Task: estimate the PBE (216 sites) and PyCCE result for the negatively charged NV center in cubic SiC with Ge at the cap site and ¹³C and ²⁹Si abundances of 1.3% and 3.3% respectively.
Answer: number of nuclear quantum memories per colour centre 0.544, T2* (Ramsey) 0.754 µs and Hahn-echo coherence time T2 1.64 ms